Simulation summary

PBEsol gives an Ag-on-Cu substitution (Ag_Cu) (site 1 of 3) in Ru2Co3Cu5 [P-6m2] (20% Ag doping) an electronic DOS in a window of about ±0.4 eV centered on the Fermi energy of 0.818 states/eV per atom, a spin polarization near the Fermi level of -11.91 %, a net μ_spin per cell of 3.464 μ_B and a largest single-site spin moment (m_max) of 1.361 μ_B.
MS-PBEl gives NaLiAg4Cl6 [Cmmm] a CBM effective mass of 0.35 m_0.
PBEsol gives a neutral Bi vacancy in Sc10Ga3Bi3 [P-62m] (32-atom cell, from the pure elements) an E_f of 3.16 eV.
r²SCAN gives Ba4Mg4Ag4Al3Ga [R3m] a formation enthalpy of -0.21 eV atom⁻¹.